First-principles data

H-capped silicon (100)-(2×1) surface, one H on each atom of the dimers, reaction Si-H* + PCl3 → Si-Cl* + PHCl2, lateral cell area: 1.18 nm² by HSE06-D3(BJ)//r²SCAN+rVV10 (remark: not checked against measurements) -> energy change of reaction from isolated reactants to adsorbed products -1.07 eV, reaction energy including product desorption, relative to the separated reactants -0.67 eV, product desorption energy 0.40 eV
Ti2AlN in P63/mmc, H trapped at a vacancy of N, H next to 6 Ti by r2SCAN (remark: not checked against measurements) -> ZPE-uncorrected E$_{bind}$(H_i–vacancy) with attraction taken as positive 0.94 eV, E$_{bind}$(H_i–vacancy) incl. ZPE (attraction positive) 0.98 eV
Ir in Fm-3m, free-standing 2.22 nm thick (111) film, 10 atomic layers, 300 K, current along [10-1], by projection on atomic spheres by r2SCAN -> proportion of the total ballistic conductance G$_{bal}$ in atomic plane 1, counting from the top 12.3 %, proportion of the total ballistic conductance G$_{bal}$ in atomic plane 2, counting from the top 10.3 %, proportion of the total ballistic conductance G$_{bal}$ in atomic plane 3, counting from the top 8.9 %, proportion of the total ballistic conductance G$_{bal}$ in atomic plane 4, counting from the top 9.1 %, proportion of the total ballistic conductance G$_{bal}$ in atomic plane 5, counting from the top 9.5 %
aqueous equilibrium [NbO(O2)2(H2O)2]⁻ + H2O2 ⇌ [Nb(O2)3(H2O)]⁻ + 2 H2O, ligand, in any protonation state: peroxide by r²SCAN-D4/SMD//B3LYP-D4 with no outer waters (remark: not checked against measurements, and ωB97M-V/SMD's mean absolute error on binding constants is 8.1 log units) -> log K$_{eq}$ at 25 °C 6.0
Y$_5$Ge$_4$ in Cmce, No. 64, structure optimized with r2SCAN, axes chosen so that a > c > b by PBEsol -> mean Fermi velocity v$_F$ 3.30 ×10⁵ m/s
fragmentation of an isolated H$_3$PO$_3$ molecule into HOPHO⁻ and OH upon electron attachment, parent molecule: phosphonic acid by ωB97M-V//ωB97X-D3(BJ) (remark: not checked against measurements) -> 0 K thermochemical limit for the reaction 3.11 eV
isolated system of one neutral lanthanum atom and one neutral platinum atom, lowest state found, referenced to the free atoms by scalar-relativistic r²SCAN (remark: not checked against measurements) -> interaction energy at a separation of 0.9 Å 535.3 eV, interaction energy at a separation of 1 Å 328.4 eV, interaction energy at a separation of 1.1 Å 201.4 eV
Ta-site B in amorphous Ru$_{50}$Ta$_{50}$, avg. over sites by r2SCAN (remark: not checked against measurements; a learned potential made the glass; some hops differ from the host atom's; only 1 site gave a value; sites were chosen for an easy hop of the host's atom) -> binding energy of the solute–V_Ta pair at neighbouring sites (positive = bound) 0.40 eV
Cu (111), bare, reaction [C4H10N]* + Ru(EtCp)2 → EtCp* + [C4H10N]Ru(EtCp) (Ru(EtCp)2 = bis(ethylcyclopentadienyl)ruthenium) at a full inhibitor layer of butylamine (bound by BuNH2 → C4H10N* + ½ H2; 6.1 per nm²), less one molecule per cell,, lateral cell area: 1.48 nm² by rev-vdW-DF2//r²SCAN+rVV10 (remark: not checked against measurements; the reference layer relaxed to a lower form) -> reaction energy including product desorption, relative to the separated reactants 2.75 eV
amorphous In2O3, O atom (bonded to 4 In at 2.13 to 2.49 Å), defect-free, quenched sample 1 by r²SCAN with semicore states (remark: such values missed their lab check; a learned potential made the glass) -> ¹⁷O NMR quadrupolar coupling parameter C_Q 3.39 MHz
gas-phase activation of CH$_3$CH$_2$I by Ir(acac)(CO)$_2$ to give the oxidative-addition product Ir(C$_2$H$_5$)(acac)I(CO)$_2$, acac: acetylacetonate by ωB97X-D3(BJ) (remark: the path may end in a higher isomer of the product) -> ΔS$_{rxn}$ at 298 K and 1 bar -183.4 J/(mol K), change in zero-point energy on reaction 3.9 kJ/mol
antipolar orthorhombic Pbca Hf$_{0.5}$Zr$_{0.5}$O$_2$ with a scandium cation fraction of 6.25% and a compensating oxygen-vacancy concentration of 1.56% of O sites, in-plane cell vectors of the polar phase's (111) plane scaled by +1% biaxial strain, own orientation of lowest energy, one special quasi-random Hf$_{15}$Zr$_{15}$Sc$_2$O$_{63}$ cell by PBEsol (remark: not checked against measurements) -> total energy relative to the ferroelectric orthorhombic (Pca2_1) film -8.6 meV per formula unit
GeS$_2$ in the amorphous state, reaction Ge-S + H2O → Ge-OH + H-S of one molecule with one Ge-S bond, one bond chosen as representative, 2.23 Å long, coordination 4 S at the attacked Ge and 2 Ge at the leaving S, angle at that S 109° by r²SCAN on r²SCAN+rVV10 geometries (remark: barely checked against measurements; a learned potential made the glass; other bonds change too; probably about 0.2 eV too low, to judge by coupled cluster on molecules; includes the molecule's move from another atom, where it may react more easily) -> activation energy relative to the molecule's lowest-energy state next to the bond 1.04 eV
unsaturated bond on a Ga atom bonded to three N atoms, close to the interface of Si$_3$N$_4$ on the polar faces of Al$_{0.25}$Ga$_{0.75}$N, 0.6 Å into the Al0.25Ga0.75N from interface 1, the metal face, (0001), of Al0.25Ga0.75N against Si3N4, total charge 0, reaction: Ga• + H2 → Ga-H + H by r²SCAN+rVV10 (remark: one path at one site in one model; the released atom ends up bonded, not free; an end point may not be fully relaxed; the path dips below its start; not checked against measurements) -> ΔE$_{IS}$ vs. DB⁰ + H$_2$(g) 0.60 eV
Au in Fm-3m, free-standing 1.19 nm thick (111) film, 5 atomic layers, 300 K, current along [10-1] by r2SCAN (remark: not checked against measurements) -> ballistic-limit G/W (chemical potential shift Δμ = -0.2 eV) 14.0 G₀/nm, ballistic-limit G/W (chemical potential shift Δμ = -0.1 eV) 14.2 G₀/nm, ballistic-limit G/W (chemical potential shift Δμ = +0.1 eV) 14.3 G₀/nm, ballistic-limit G/W (chemical potential shift Δμ = +0.2 eV) 14.3 G₀/nm
a-SiC:H with 42 at.% H (modeled as Si$_{40}$C$_{44}$H$_{60}$), reaction Si-Si + HCl → Si-Cl + H-Si of one molecule with one Si-Si bond, for cleavage of one 2.4 Å bond chosen for its low TS energy, with attack on Si bound to 3 C and 1 Si, the leaving-group Si joined to 3 C and 1 Si at 96°, 101° and 118° to the cleaved bond by transition-state theory on r²SCAN+rVV10 (remark: not checked against measurements; the glass is a bond-switching model; no tunnelling or back reaction) -> common logarithm of the preexponential factor A in s⁻¹ (T = 25 °C, zero-point contribution included) 13.3, log₁₀ of the elementary-step rate constant in s⁻¹ once the molecule has reached the bond, at 400 °C 8.4, log₁₀ k$_{eff}$ (effective rate per bond in s⁻¹, equilibrium with 1 bar gas, 400 °C) 3.7, common logarithm of the preexponential factor A in s⁻¹ (T = 400 °C, zero-point contribution included) 12.8, log₁₀ of the elementary-step rate constant in s⁻¹ once the molecule has reached the bond, at 900 °C 10.1, log₁₀ k$_{eff}$ (effective rate per bond in s⁻¹, equilibrium with 1 bar gas, 900 °C) 4.7